Relaxed structures from a DFT study of N on As's site next to Si on Ga's site in GaAs (F-43m)

They can include metastable forms and reference structures, such as a clean host or a free molecule. Learned potentials proposed many of the starting structures, and made any amorphous part.

A periodic cell (As127Ga127NSi, charge +1), relaxed in HSE06:
256
Lattice="-11.367 11.367 11.367 11.367 -11.367 11.367 11.367 11.367 -11.367" pbc="T T T"
As 7.109 7.109 -7.11
As 9.943 9.943 -7.106
Ga 8.524 8.524 -5.678
Ga 14.203 8.528 -5.689
Ga 11.358 11.358 -5.676
Ga 8.528 14.203 -5.689
As 7.098 4.262 -4.263
As 4.262 7.098 -4.263
As 9.945 7.102 -4.261
As 7.102 9.945 -4.261
Ga 5.678 2.836 -2.838
Ga 11.366 2.845 -2.847
Ga 2.836 5.678 -2.838
Ga 8.52 5.68 -2.84
Ga 14.223 5.668 -2.845
Ga 5.68 8.52 -2.84
Ga 11.369 8.52 -2.838
Ga 2.845 11.366 -2.847
Ga 8.52 11.369 -2.838
Ga 5.668 14.223 -2.845
As 7.107 1.421 -1.421
As 12.785 1.422 -1.423
As 4.212 4.212 -1.417
As 15.657 4.233 -1.425
As 9.946 4.262 -1.421
As 1.421 7.107 -1.421
As 7.085 7.085 -1.417
As 12.797 7.093 -1.423
As 4.262 9.946 -1.421
As 9.943 9.943 -1.419
As 1.422 12.785 -1.423
As 7.093 12.797 -1.423
As 4.233 15.657 -1.425
Ga 11.365 0.004 0.005
Ga 17.049 0.003 0.004
Ga 2.778 2.778 0.02
Ga 8.527 2.842 0.004
Ga 14.208 2.84 -0.001
Ga 19.89 2.826 -0.022
Ga 5.655 5.655 0.004
Ga 11.367 5.683 0
Ga 17.059 5.672 -0.003
Ga 2.842 8.527 0.004
Ga 8.516 8.516 -0.001
Ga 14.212 8.52 -0.001
Ga 0.004 11.365 0.005
Ga 5.683 11.367 0
Ga 2.84 14.208 -0.001
Ga 8.52 14.212 -0.001
Ga 0.003 17.049 0.004
Ga 5.672 17.058 -0.003
Ga 2.826 19.89 -0.022
As 21.339 1.282 1.282
As 1.282 21.339 1.282
As 7.107 -1.422 1.421
As 12.785 -1.423 1.422
As 4.258 1.408 1.408
As 9.95 1.434 1.434
As 15.629 1.42 1.421
As 18.486 4.245 1.419
As 1.408 4.258 1.408
As 7.102 4.261 1.425
As 12.788 4.265 1.424
As -1.422 7.107 1.421
As 4.261 7.102 1.425
As 9.944 7.103 1.421
As 15.633 7.096 1.422
As 1.434 9.95 1.434
As 7.103 9.944 1.421
As -1.423 12.785 1.422
As 4.265 12.788 1.424
As 1.42 15.629 1.421
As 7.096 15.632 1.423
As 4.245 18.486 1.419
Ga 5.678 -2.839 2.836
Ga 11.366 -2.847 2.845
Ga 2.778 0.02 2.778
Ga 8.527 0.004 2.843
Ga 14.208 -0.002 2.841
Ga 19.89 -0.023 2.826
Ga 0.02 2.778 2.778
Ga 5.679 2.842 2.843
Ga 17.05 2.839 2.839
Ga -2.839 5.678 2.836
Ga 2.842 5.679 2.843
Ga 14.206 5.684 2.847
Ga 0.004 8.527 2.843
Ga 11.361 8.53 2.841
Ga -2.847 11.366 2.845
Ga 8.53 11.361 2.841
Ga -0.002 14.208 2.841
Ga 5.684 14.206 2.847
Ga 2.839 17.05 2.839
Ga -0.023 19.89 2.826
Ga 11.366 2.865 2.865
Ga 8.525 5.688 2.851
Ga 5.688 8.525 2.851
Ga 2.865 11.366 2.865
As 4.212 -1.417 4.212
As 15.657 -1.425 4.233
As 18.486 1.418 4.245
As -1.417 4.212 4.213
As -1.425 15.657 4.233
As 1.418 18.486 4.245
As 7.098 -4.263 4.262
As 9.946 -1.421 4.262
As 1.408 1.408 4.258
As 7.102 1.425 4.261
As 12.788 1.423 4.265
As 4.263 4.263 4.263
As 9.95 4.303 4.303
As 15.63 4.262 4.262
As -4.263 7.098 4.262
As 1.425 7.102 4.261
As 7.111 7.111 4.276
As 12.778 7.111 4.269
As -1.421 9.946 4.263
As 4.303 9.95 4.303
As 9.946 9.946 4.27
As 1.424 12.788 4.265
As 7.111 12.778 4.269
As 4.262 15.63 4.262
Ga 8.52 -2.84 5.68
Ga 14.223 -2.845 5.668
Ga 5.655 0.004 5.655
Ga 11.367 0 5.683
Ga 17.059 -0.004 5.672
Ga 2.842 2.842 5.68
Ga 14.207 2.846 5.684
Ga 8.525 2.851 5.689
Ga 0.004 5.655 5.655
Ga 5.687 5.687 5.687
Ga 11.369 5.746 5.746
Ga 17.047 5.683 5.683
Ga -2.84 8.52 5.68
Ga 2.851 8.525 5.689
Ga 8.53 8.53 5.706
Ga 14.167 8.517 5.722
Ga 0 11.367 5.683
Ga 5.746 11.368 5.746
Ga -2.845 14.223 5.668
Ga 2.846 14.206 5.684
Ga 8.517 14.167 5.722
Ga 5.683 17.047 5.683
Ga -0.004 17.058 5.672
As 7.109 -7.111 7.109
As 4.262 -4.263 7.099
As 9.945 -4.261 7.103
As 1.421 -1.422 7.107
As 7.085 -1.418 7.085
As 12.798 -1.423 7.093
As -1.422 1.421 7.107
As 4.261 1.425 7.102
As 9.944 1.421 7.103
As 15.632 1.422 7.096
As -4.263 4.261 7.099
As 1.425 4.261 7.102
As 7.111 4.276 7.112
As 12.778 4.268 7.111
As -7.111 7.109 7.109
As -1.418 7.085 7.086
As 4.276 7.111 7.112
As -4.261 9.945 7.103
As 1.421 9.944 7.103
As -1.423 12.797 7.093
As 4.269 12.778 7.111
As 1.422 15.632 7.096
As 9.952 7.209 7.209
As 7.209 9.953 7.21
As 12.718 9.95 7.165
As 9.95 12.718 7.165
Ga 8.524 -5.678 8.524
Ga 5.68 -2.84 8.52
Ga 11.369 -2.838 8.52
Ga 2.842 0.004 8.527
Ga 8.516 -0.001 8.516
Ga 0.004 2.842 8.528
Ga 11.361 2.84 8.531
Ga 5.688 2.851 8.526
Ga -2.84 5.68 8.52
Ga 2.851 5.688 8.526
Ga 8.53 5.706 8.53
Ga 14.167 5.721 8.517
Ga -5.678 8.524 8.524
Ga -0.001 8.516 8.516
Ga 5.706 8.53 8.53
Ga -2.838 11.369 8.52
Ga 2.84 11.361 8.531
Ga 5.721 14.167 8.517
Ga 11.215 8.753 8.753
Ga 8.754 11.215 8.754
As 9.943 -7.106 9.943
As 7.102 -4.261 9.945
As 4.262 -1.421 9.946
As 9.943 -1.419 9.944
As 1.434 1.434 9.95
As 7.103 1.421 9.944
As -1.421 4.262 9.946
As 9.946 4.27 9.946
As -4.261 7.102 9.945
As 1.421 7.103 9.944
As -7.107 9.943 9.943
As -1.419 9.943 9.944
As 4.27 9.946 9.946
As 7.165 12.718 9.95
As 4.303 4.303 9.95
As 7.209 7.209 9.953
As 12.718 7.164 9.95
N 10.066 10.067 10.067
Si 11.119 11.119 11.12
Ga 8.754 8.754 11.215
Ga 11.358 -5.676 11.358
Ga 8.52 -2.838 11.369
Ga 0.004 0.004 11.365
Ga 5.683 0 11.368
Ga 8.53 2.84 11.362
Ga 2.865 2.865 11.367
Ga 0 5.683 11.368
Ga 5.746 5.746 11.369
Ga -2.838 8.52 11.37
Ga 2.84 8.53 11.362
Ga -5.676 11.358 11.358
As 9.95 7.165 12.719
As 7.165 9.95 12.719
As 1.422 -1.423 12.786
As 7.093 -1.423 12.798
As -1.423 1.422 12.786
As 4.265 1.424 12.788
As 1.424 4.265 12.789
As 7.111 4.268 12.779
As -1.423 7.093 12.798
As 4.269 7.111 12.779
Ga 5.668 -2.845 14.224
Ga 2.84 -0.002 14.209
Ga -0.002 2.841 14.208
Ga 5.684 2.846 14.207
Ga -2.845 5.668 14.224
Ga 2.846 5.684 14.207
Ga 8.517 5.721 14.167
Ga 5.721 8.517 14.167
As 1.42 1.42 15.629
As 7.096 1.422 15.633
As 4.262 4.262 15.63
As 1.422 7.096 15.633
As 4.233 -1.425 15.657
As -1.425 4.233 15.657
Ga 0.003 0.004 17.05
Ga 5.683 5.683 17.047
Ga 5.672 -0.004 17.059
Ga 2.839 2.839 17.051
Ga -0.004 5.672 17.059
As 4.245 1.419 18.487
As 1.418 4.245 18.487
Ga 2.826 -0.022 19.891
Ga -0.023 2.826 19.89
As 1.281 1.282 21.339

A periodic cell (As127Ga127NSi, charge -1), relaxed in HSE06:
256
Lattice="-11.367 11.367 11.367 11.367 -11.367 11.367 11.367 11.367 -11.367" pbc="T T T"
As 7.09 7.09 -7.076
As 12.804 7.095 -7.079
As 9.929 9.929 -7.115
As 7.095 12.804 -7.079
Ga 5.676 5.676 -5.663
Ga 11.374 5.676 -5.668
Ga 8.524 8.524 -5.677
Ga 11.347 11.347 -5.695
Ga 5.676 11.374 -5.668
As 7.113 4.258 -4.256
As 4.258 7.113 -4.256
As 9.951 7.104 -4.255
As 7.103 9.951 -4.255
Ga 5.684 2.846 -2.845
Ga 2.846 5.684 -2.846
Ga 8.529 5.683 -2.838
Ga 14.239 5.657 -2.839
Ga 5.682 8.529 -2.838
Ga 11.381 8.523 -2.841
Ga 8.523 11.381 -2.841
Ga 5.657 14.24 -2.839
As 15.675 4.215 -1.43
As 4.265 4.266 -1.43
As 9.946 4.255 -1.418
As 7.107 7.107 -1.42
As 12.805 7.088 -1.426
As 4.255 9.947 -1.418
As 9.956 9.956 -1.425
As 7.088 12.805 -1.426
As 4.215 15.675 -1.43
Ga 2.788 2.788 -0.122
Ga 11.365 -0.001 0.002
Ga 8.516 2.832 -0.003
Ga 14.22 2.837 0.002
Ga 19.908 2.769 -0.026
Ga 5.679 5.679 -0.008
Ga 11.37 5.68 -0.002
Ga 17.07 5.657 -0.003
Ga 2.832 8.516 -0.003
Ga 8.531 8.531 -0.005
Ga -0.001 11.365 0.002
Ga 5.68 11.37 -0.002
Ga 2.837 14.22 0.002
Ga 5.656 17.07 -0.003
Ga 2.769 19.908 -0.026
As 21.304 1.165 1.227
As 1.165 21.304 1.228
As 7.096 -1.416 1.422
As 12.789 -1.421 1.42
As 4.219 1.425 1.378
As 9.946 1.428 1.429
As 15.644 1.417 1.416
As 1.425 4.219 1.378
As 18.499 4.223 1.404
As 7.092 4.252 1.418
As 12.792 4.263 1.421
As -1.416 7.096 1.422
As 4.251 7.092 1.418
As 9.946 7.102 1.416
As 15.641 7.09 1.414
As 1.427 9.946 1.429
As 7.102 9.946 1.416
As -1.421 12.789 1.42
As 4.263 12.792 1.421
As 1.417 15.644 1.416
As 7.09 15.641 1.414
As 4.223 18.499 1.404
As 18.363 -1.421 1.546
As -1.421 18.363 1.546
Ga 2.707 -0.007 2.699
Ga -0.008 2.707 2.699
Ga 11.366 -2.841 2.842
Ga 8.517 0.006 2.845
Ga 14.21 0.005 2.84
Ga 5.653 2.82 2.824
Ga 17.054 2.844 2.842
Ga 2.82 5.653 2.824
Ga 8.518 5.678 2.835
Ga 14.205 5.69 2.845
Ga 0.006 8.517 2.845
Ga 5.678 8.518 2.835
Ga 11.363 8.532 2.837
Ga -2.841 11.366 2.842
Ga 8.531 11.364 2.837
Ga 0.004 14.21 2.84
Ga 5.69 14.205 2.845
Ga 2.844 17.055 2.842
Ga 16.979 -2.873 2.911
Ga 19.853 0.014 2.856
Ga 11.361 2.861 2.857
Ga 2.861 11.362 2.857
Ga -2.873 16.979 2.911
Ga 0.014 19.853 2.856
As 4.185 -1.404 4.184
As 1.392 1.392 4.231
As -1.405 4.185 4.184
As 12.784 -4.261 4.264
As 9.94 -1.421 4.262
As 15.593 -1.412 4.304
As 7.096 1.436 4.262
As 12.784 1.427 4.263
As 4.26 4.26 4.256
As 9.948 4.3 4.288
As 15.627 4.266 4.261
As 1.436 7.096 4.262
As 7.104 7.104 4.252
As 12.787 7.12 4.264
As -1.421 9.94 4.262
As 4.3 9.948 4.288
As 9.954 9.954 4.259
As -4.261 12.785 4.264
As 1.427 12.784 4.263
As 7.12 12.788 4.264
As -1.412 15.593 4.304
As 4.266 15.627 4.261
Ga 5.639 0.001 5.635
Ga 0.001 5.64 5.635
Ga 11.369 -5.688 5.686
Ga 2.853 -2.837 5.683
Ga 8.516 -2.847 5.68
Ga 14.182 -2.839 5.708
Ga 11.359 0.004 5.683
Ga 2.829 2.829 5.652
Ga -2.837 2.854 5.683
Ga 8.517 2.87 5.695
Ga 14.198 2.855 5.685
Ga 5.686 5.687 5.683
Ga 17.037 5.691 5.69
Ga 11.356 5.751 5.727
Ga -2.847 8.516 5.68
Ga 2.87 8.518 5.695
Ga 8.524 8.524 5.675
Ga -5.688 11.37 5.686
Ga 0.004 11.36 5.683
Ga 5.751 11.356 5.727
Ga -2.84 14.182 5.708
Ga 2.855 14.198 5.685
Ga 5.691 17.037 5.69
As 12.796 -7.098 7.102
As 4.273 -4.266 7.104
As 9.937 -4.27 7.104
As 1.425 -1.416 7.102
As 7.077 -1.416 7.076
As 12.765 -1.417 7.121
As -1.417 1.425 7.102
As 4.261 1.433 7.091
As 9.938 1.429 7.101
As 15.615 1.433 7.112
As -4.266 4.273 7.104
As 1.433 4.262 7.091
As 7.126 4.314 7.131
As 12.768 4.279 7.104
As -1.417 7.077 7.076
As 4.314 7.127 7.131
As 15.611 7.117 7.108
As -4.27 9.937 7.104
As 1.429 9.938 7.101
As -7.098 12.796 7.102
As -1.417 12.765 7.121
As 4.278 12.769 7.104
As 1.433 15.615 7.112
As 7.116 15.611 7.108
As 9.966 7.22 7.167
As 7.22 9.966 7.167
Ga 8.542 -5.711 8.537
Ga 11.352 -2.85 8.534
Ga 5.694 -2.848 8.525
Ga 2.848 0.008 8.52
Ga 8.51 0 8.508
Ga 14.198 0.004 8.532
Ga 0.008 2.848 8.52
Ga 5.693 2.867 8.516
Ga 11.355 2.853 8.528
Ga -2.849 5.694 8.525
Ga 2.867 5.693 8.516
Ga 14.128 5.752 8.527
Ga -5.712 8.543 8.537
Ga -0.001 8.51 8.508
Ga -2.851 11.352 8.534
Ga 2.852 11.355 8.528
Ga 5.752 14.128 8.527
Ga 0.004 14.199 8.532
Ga 8.543 5.773 8.566
Ga 5.773 8.544 8.566
Ga 11.254 8.867 8.581
Ga 8.867 11.254 8.581
N 10.273 10.273 9.515
As 9.964 -7.147 9.933
As 7.115 -4.274 9.945
As 12.776 -4.274 9.948
As 4.268 -1.422 9.939
As 9.933 -1.419 9.945
As 1.442 1.442 9.945
As 7.103 1.427 9.935
As 12.78 1.429 9.95
As -1.422 4.268 9.939
As 9.94 4.279 9.947
As -4.274 7.115 9.945
As 1.427 7.103 9.936
As 12.66 7.212 9.91
As -1.419 9.933 9.945
As 4.279 9.94 9.947
As -7.147 9.964 9.933
As 7.212 12.66 9.91
As -4.274 12.777 9.948
As 1.429 12.78 9.95
As 4.313 4.313 9.954
As 7.261 7.262 10.062
Si 10.408 10.408 11.222
Ga 11.353 -5.712 11.362
Ga 2.852 -2.849 11.362
Ga 8.527 -2.849 11.371
Ga 0.013 0.014 11.361
Ga 5.689 0.001 11.358
Ga 8.527 2.847 11.363
Ga -2.849 2.852 11.362
Ga 2.874 2.874 11.36
Ga 0.001 5.689 11.358
Ga 11.353 5.707 11.366
Ga 5.764 5.765 11.371
Ga -2.849 8.527 11.371
Ga 2.847 8.527 11.363
Ga -5.713 11.354 11.362
Ga 5.706 11.353 11.366
Ga 8.674 8.674 11.7
As 1.426 -1.424 12.778
As 7.105 -1.422 12.785
As -1.424 1.426 12.778
As 4.268 1.421 12.776
As 1.421 4.268 12.776
As 7.098 4.253 12.792
As -1.422 7.105 12.785
As 4.253 7.099 12.792
Ga 8.53 -5.707 14.199
Ga 5.685 -2.847 14.205
Ga 2.848 0.001 14.195
Ga 0.001 2.848 14.195
Ga 5.678 2.836 14.208
Ga -2.848 5.686 14.205
Ga 2.836 5.678 14.208
Ga -5.708 8.53 14.199
As 7.105 -4.277 15.622
As 4.266 -1.42 15.622
As 1.439 1.44 15.601
As -1.42 4.266 15.622
As 4.266 4.266 15.627
As -4.278 7.106 15.622
Ga 0.028 0.028 17.026
Ga 2.833 -2.82 17.055
Ga -2.82 2.833 17.055
Ga 2.851 2.851 17.052
As 1.457 -1.354 18.456
As -1.354 1.457 18.456
Ga 2.79 0.113 19.939
Ga 0.113 2.79 19.939
As 1.287 1.287 21.442

A periodic cell (As127Ga127NSi, charge +1), relaxed in DD-r2SCAN (8.6% exact exchange):
256
Lattice="-11.3152 11.3152 11.3152 11.3152 -11.3152 11.3152 11.3152 11.3152 -11.3152" pbc="T T T"
As 7.076 7.077 -7.077
As 12.727 7.086 -7.088
As 9.897 9.898 -7.073
Ga 8.484 8.485 -5.652
Ga 14.138 8.489 -5.662
Ga 8.488 14.139 -5.662
Ga 11.306 11.307 -5.649
As 7.065 4.242 -4.243
As 18.391 4.237 -4.238
As 4.241 7.066 -4.243
As 9.898 7.07 -4.241
As 15.556 7.071 -4.248
As 7.069 9.9 -4.241
As 7.07 15.558 -4.248
As 4.236 18.392 -4.238
Ga 5.652 2.824 -2.825
Ga 11.313 2.832 -2.834
Ga 14.157 5.642 -2.831
Ga 8.48 5.654 -2.826
Ga 5.653 8.482 -2.826
Ga 11.316 8.481 -2.825
Ga 8.48 11.318 -2.825
Ga 5.641 14.159 -2.831
As 7.074 1.414 -1.415
As 12.726 1.416 -1.416
As 4.193 4.194 -1.411
As 9.899 4.243 -1.414
As 15.584 4.214 -1.418
As 1.413 7.075 -1.415
As 7.052 7.053 -1.411
As 12.738 7.061 -1.416
As 4.242 9.9 -1.414
As 9.897 9.898 -1.412
As 1.415 12.727 -1.416
As 7.06 12.739 -1.416
As 4.213 15.585 -1.418
Ga 11.312 0.004 0.005
Ga 16.97 0.004 0.004
Ga 2.767 2.768 0.02
Ga 8.487 2.829 0.004
Ga 14.142 2.828 -0.001
Ga 19.798 2.815 -0.021
Ga 5.629 5.63 0.004
Ga 16.979 5.647 -0.003
Ga 11.315 5.657 0
Ga 2.828 8.489 0.004
Ga 8.476 8.477 0
Ga 14.146 8.481 -0.001
Ga 0.003 11.313 0.005
Ga 5.656 11.316 0
Ga 2.826 14.143 -0.001
Ga 8.48 14.147 -0.001
Ga 0.002 16.971 0.004
Ga 5.646 16.981 -0.003
Ga 2.813 19.799 -0.021
As 21.239 1.281 1.281
As 1.28 21.24 1.281
As 7.074 -1.415 1.415
As 12.726 -1.416 1.416
As 4.238 1.402 1.403
As 9.903 1.427 1.428
As 15.556 1.414 1.415
As 1.401 4.239 1.403
As 7.068 4.241 1.418
As 12.729 4.245 1.418
As 18.4 4.226 1.413
As -1.416 7.075 1.415
As 4.24 7.069 1.418
As 9.898 7.071 1.414
As 15.56 7.064 1.416
As 1.426 9.904 1.428
As 7.069 9.899 1.414
As -1.418 12.727 1.416
As 4.244 12.73 1.418
As 1.413 15.558 1.415
As 7.063 15.561 1.416
As 4.225 18.401 1.413
Ga 5.652 -2.826 2.824
Ga 11.313 -2.834 2.833
Ga 2.767 0.02 2.768
Ga 8.487 0.004 2.83
Ga 14.142 -0.002 2.828
Ga 19.798 -0.021 2.815
Ga 0.019 2.768 2.768
Ga 5.653 2.829 2.83
Ga 16.971 2.826 2.827
Ga 2.828 5.654 2.83
Ga 8.486 5.662 2.838
Ga 14.141 5.658 2.834
Ga 0.003 8.489 2.83
Ga 5.661 8.487 2.838
Ga 11.309 8.491 2.828
Ga 8.49 11.31 2.828
Ga -0.003 14.143 2.828
Ga 5.657 14.142 2.834
Ga 2.825 16.972 2.827
Ga -0.022 19.799 2.815
Ga 11.314 2.852 2.852
Ga 2.85 11.315 2.852
As 7.065 -4.244 4.243
As 4.193 -1.411 4.195
As 9.899 -1.415 4.243
As 15.584 -1.418 4.215
As 1.401 1.402 4.239
As 7.068 1.418 4.242
As 12.729 1.417 4.246
As 18.4 1.412 4.227
As -1.412 4.194 4.195
As 4.242 4.243 4.244
As 15.558 4.243 4.243
As -4.245 7.066 4.243
As 1.417 7.069 4.242
As 12.72 7.078 4.249
As -1.416 9.9 4.243
As 1.416 12.73 4.246
As 7.077 12.721 4.249
As -1.419 15.585 4.215
As 4.241 15.559 4.243
As 9.903 4.282 4.283
As 7.077 7.078 4.256
As 4.281 9.904 4.283
As 9.899 9.9 4.25
Ga 14.157 -2.832 5.643
Ga 5.629 0.004 5.63
Ga 16.979 -0.003 5.647
Ga 0.003 5.63 5.63
Ga -2.833 14.159 5.643
Ga -0.005 16.981 5.647
Ga 8.48 -2.827 5.655
Ga 11.315 0 5.658
Ga 2.828 2.83 5.654
Ga 8.486 2.837 5.663
Ga 14.141 2.833 5.658
Ga 5.66 5.661 5.661
Ga 11.316 5.718 5.719
Ga 16.968 5.657 5.658
Ga -2.828 8.482 5.655
Ga 2.836 8.487 5.663
Ga 8.489 8.49 5.678
Ga 14.102 8.479 5.695
Ga -0.001 11.316 5.657
Ga 5.717 11.317 5.719
Ga 2.832 14.142 5.658
Ga 8.477 14.103 5.695
Ga 5.656 16.969 5.658
As 12.726 -7.089 7.087
As 9.898 -4.241 7.071
As 1.413 -1.415 7.076
As 7.052 -1.411 7.054
As 12.738 -1.416 7.061
As -1.416 1.414 7.076
As 4.24 1.418 7.07
As 9.898 1.414 7.071
As 15.56 1.416 7.064
As 1.417 4.241 7.07
As 12.72 4.249 7.079
As 7.077 4.256 7.079
As -1.413 7.053 7.054
As 4.254 7.078 7.079
As -4.242 9.9 7.071
As 1.413 9.899 7.071
As 12.66 9.905 7.132
As -1.417 12.739 7.061
As 4.248 12.721 7.079
As 9.903 12.662 7.132
As 1.415 15.561 7.064
As 9.905 7.173 7.174
As 7.172 9.906 7.174
Ga 8.484 -5.652 8.486
Ga 14.138 -5.662 8.49
Ga 5.653 -2.827 8.482
Ga 11.316 -2.825 8.481
Ga 2.828 0.004 8.489
Ga 8.476 -0.001 8.477
Ga 14.146 -0.001 8.481
Ga 0.002 2.829 8.489
Ga 5.661 2.837 8.487
Ga 11.309 2.827 8.492
Ga -2.828 5.654 8.482
Ga 2.836 5.662 8.487
Ga 8.489 5.678 8.491
Ga 14.102 5.695 8.479
Ga -5.653 8.485 8.486
Ga -0.002 8.477 8.478
Ga 5.677 8.49 8.491
Ga -2.826 11.318 8.481
Ga 2.826 11.31 8.492
Ga 5.694 14.103 8.479
Ga 11.163 8.708 8.709
Ga 8.707 11.164 8.709
As 9.897 -7.074 9.899
As 7.069 -4.241 9.9
As 4.242 -1.415 9.901
As 9.897 -1.413 9.899
As 1.426 1.427 9.905
As 7.069 1.414 9.899
As -1.416 4.243 9.901
As 9.899 4.25 9.901
As 4.281 4.282 9.905
As -4.242 7.07 9.9
As 1.413 7.071 9.899
As 12.66 7.131 9.905
As 7.172 7.173 9.906
As -7.075 9.898 9.899
As -1.414 9.898 9.899
As 4.248 9.9 9.901
As 7.13 12.661 9.905
N 10.017 10.018 10.018
Si 11.069 11.07 11.07
Ga 8.707 8.708 11.165
Ga 11.306 -5.65 11.307
Ga 8.48 -2.825 11.318
Ga 0.003 0.004 11.314
Ga 5.656 0 11.316
Ga 8.49 2.827 11.31
Ga 2.85 2.852 11.316
Ga -0.001 5.657 11.316
Ga 5.717 5.718 11.318
Ga -2.826 8.481 11.318
Ga 2.826 8.491 11.31
Ga -5.651 11.307 11.307
As 1.414 -1.416 12.728
As 7.06 -1.416 12.74
As -1.418 1.416 12.728
As 4.244 1.417 12.731
As 1.416 4.245 12.731
As 7.077 4.249 12.721
As -1.417 7.061 12.74
As 4.248 7.078 12.721
As 9.903 7.131 12.662
As 7.13 9.905 12.662
Ga 8.488 -5.662 14.139
Ga 2.826 -0.002 14.144
Ga 8.48 -0.001 14.148
Ga -0.003 2.828 14.144
Ga 5.657 2.833 14.142
Ga 2.832 5.658 14.142
Ga 8.477 5.695 14.104
Ga 5.694 8.479 14.104
Ga 5.641 -2.832 14.159
Ga -2.833 5.642 14.159
As 4.213 -1.418 15.586
As 1.413 1.414 15.558
As 7.063 1.416 15.562
As -1.419 4.214 15.586
As 4.241 4.243 15.559
As 1.415 7.064 15.562
Ga 0.002 0.004 16.972
Ga 5.646 -0.003 16.981
Ga 2.825 2.826 16.973
Ga -0.005 5.647 16.981
Ga 5.656 5.657 16.97
As 4.225 1.412 18.402
Ga 2.813 -0.021 19.799
Ga -0.022 2.815 19.799
As 1.28 1.281 21.241
